Calculated properties

[PET-OMat-S (machine-learned potential)] Pt3Rh3Al2 in Pmmm: average volume per atom = 14.5 Å3/atom
[r²SCAN] K2TiBr4I2 in C2/m, 3 GPa: harmonic average of the effective mass of holes over crystal directions = 0.854 m₀, median optical transition energy = 4.009 eV
[SOGGA] MoW5Ir4Ni2 in Cm, under biaxial strain of -2.4% in the (001) plane: electronic DOS in a window of about ±0.4 eV centered on the Fermi energy = 0.715 states/eV per atom
[GGA-PBEsol] FePt2Pd in Pmmm: ρ_calc = 16.22 g/cm^3, average nearest-neighbor distance ⟨dNN⟩ = 2.677 Å, cell length a = 2.709 Å, b lattice parameter = 3.803 Å, c = 5.489 Å, average nearest-neighbor distance at the 12-coordinate Pd site = 2.729 Å
[r²SCAN] Zr3Au5 in P4/mmm: electronic DOS in a window of about ±0.2 eV centered on the Fermi energy = 0.612 states/eV per atom
[rev-vdW-DF2] WNb2S6 in P-6m2, 2 GPa: calculated Eg = 0.00 eV
[r2SCAN+rVV10] Rh3Ni3Ru2Al8 in P4/mmm, P4/mmm chemical order, 67% hetero-pairs: average volume per atom = 12.6 Å3/atom
[GFN1-xTB (tight binding)] anti-CdI2-type Ti2O, -3% axial strain in the [1-100] direction: electronic DOS in a window of about ±0.2 eV centered on the Fermi energy = 2.275 states/eV per atom, ⟨vF⟩ = 0.781 10⁵ m/s, elastic strain energy = 6.565 meV/atom, uniaxial tensile stress (negative in compression) = -5.719 GPa
[GGA-PBEsol] Fe3Sn2 in R-3m, under biaxial strain of -3% in the (0001) plane: cell length a = 5.091 Å, c = 19.77 Å, ρ_calc = 9.095 g/cm^3, average nearest-neighbor distance ⟨dNN⟩ = 2.532 Å, shortest Fe–X distance (X in the first shell) = 2.476 Å, longest Fe bond length in the first coordination shell = 2.732 Å [expt.: unstrained Fe3Sn2 (rhombohedral, R-3m): a = 5.344, c = 19.845 Å]
[HISS] Fe5Al3 in Cmmm, -1.5% axial strain in the [001] direction (remark: doubtful: the cells may be in different spin or electronic states, so their differences needn't come from the stated change): total magnetic moment per atom = 1.53 Bohr magnetons per atom
[r²SCAN] A15 Cr3Ir, under biaxial strain of -1.5% in the (001) plane: electronic DOS in a window of about ±0.2 eV centered on the Fermi energy = 1.404 states/eV per atom, elastic strain energy = 9.201 meV/atom, average in-plane stress (tensile positive) = -8.368 GPa
[RS-DDH] CClN in I4mm, 3 GPa: calculated lowest direct band-gap energy E_dir = 8.163 eV